Simulation summary

Ir₂NiSc₃ in P4/mmm, no. 123 | r2SCAN | interband ε2 at 3 eV 7.9 | interband ε2 at 5 eV 16